Simulation summary

At the hybrid DFT (HSE06) level, a vacancy of O in bixbyite In2O3 (space group Ia-3) (charge +1, spin 1/2, about C1 symmetry, nucleus: In with 6 O at 2.12 to 2.23 Å, 6.75 Å from the atom with the most spin) (remark: probably depends on the cell's size) shows an indium-115 quadrupole coupling constant eQV_zz/h of -110 MHz, an asymmetry parameter of the electric-field-gradient (EFG) tensor of 0.51, a Voronoi spin population of the atom of 0.007 electrons, an atomic s spin population ρ$_s$ (PAW sphere) of 0.006 electrons and a p contribution to the site's PAW-sphere spin magnetisation of 0.001 electrons.